Calculated properties

As₆BGa₄In (No. 6)
functional: DFT-PBEsol
E_f: -0.13 eV/atom

Pb₅S₂SeTe₂ (No. 12)
functional: DFT (r2SCAN)
E_f: -0.59 eV/atom

GaMn (No. 166)
functional: MACE-MPA-0 (machine-learned potential)
E_f: -0.17 eV/atom

AlCu₆Zn₅ (No. 65)
functional: hybrid DFT (HSE06)
remark: doubtful: it includes the strain energy of another functional's geometry
E_f: -0.14 eV/atom

Be₂F₅Rb (No. 5)
functional: DFT (r2SCAN)
E_f: -3.44 eV/atom

CdPb₄SSeTe₃ (No. 8)
functional: PET-OMat-S (machine-learned potential)
E_f: -0.42 eV/atom

Ca₅Mg (No. 123)
functional: hybrid DFT (HSE06)
remark: doubtful: it includes the strain energy of another functional's geometry
E_f: -0.02 eV/atom

Ba₂Ni₃P₈Pd (No. 115)
functional: DFT-PBEsol
E_f: -0.75 eV/atom

BiCa₂OSbSr₂ (No. 107)
functional: r²SCAN+rVV10
E_f: -1.86 eV/atom

La2ZnPtO6 (P21/c)
functional: rMS-RPBEl
remark: doubtful: it includes the strain energy of another functional's geometry
E_f: -2.07 eV/atom

Ca4Zn2Cd2AsP3 (Pm)
functional: PBEsol+D3
remark: doubtful: it includes the strain energy of another functional's geometry
E_f: -0.74 eV/atom

Hf2S3Te (C2/m)
functional: rev-vdW-DF2
remark: doubtful: it includes the strain energy of another functional's geometry
E_f: -1.56 eV/atom

AgBa₂ (No. 139)
functional: DFT-PBEsol
E_f: -0.16 eV/atom

ordered LaAs₀.₅Sb₀.₅ (No. 194)
functional: DFT-PBEsol
E_f: -1.31 eV/atom

AlBiGeSr₂ (No. 11)
functional: DFT (r2SCAN)
E_f: -0.68 eV/atom

HgMgTe₄Zn₂ (No. 82)
functional: DFT (r2SCAN)
E_f: -0.59 eV/atom

CoO₆Sr₂V (No. 225)
functional: DFT-PBEsol
E_f: -2.44 eV/atom

Sc3ZnAl2 (P4/mmm)
functional: DFT (LDA)
remark: doubtful: it includes the strain energy of another functional's geometry
E_f: -0.47 eV/atom

AuInRh₂ (No. 123)
functional: PET-OMAD-S (machine-learned potential)
E_f: -0.15 eV/atom

Nb6Mo5Co (Immm)
functional: DFT (r2SCAN)
E_f: -0.09 eV/atom

Ag₄PtTi₇ (No. 12)
functional: DFT (LDA)
remark: doubtful: it includes the strain energy of another functional's geometry
E_f: -0.09 eV/atom

BeGeN₂ (No. 33)
functional: r²SCAN+rVV10
E_f: -0.83 eV/atom

CoFeSi (No. 62)
functional: hybrid DFT (HSE06)
E_f: -0.27 eV/atom

HgPbSSe (No. 156)
functional: rMS-RPBEl
remark: doubtful: it includes the strain energy of another functional's geometry
E_f: -0.26 eV/atom